Simulation summary

formula	system	theory	remark	areal density of O-O bonds [per nm²]	shortest length of O-O bonds [Å]	mean length of O-O bonds [Å]
zero-bias junction of FE Hf<sub>0.5</sub>Zr<sub>0.5</sub>O<sub>2</sub>(001) (Pca2_1) with O-terminated IrO<sub>2</sub>(100) on both sides	8 cation planes thick, ordered alloy, rutile IrO2 strained to fit the film, abrupt single-domain model, polarization counted from cubic fluorite, with 1 O added for each outermost cation at its top interface, polarized toward the top interface, at the interface that the polarization points toward	r²SCAN+rVV10	not checked against measurements; the film reconstructed here	1.3	1.41	1.41